[DFT (PBE)] orthorhombic InOH (No. 70): heat of formation = -0.7 eV/atom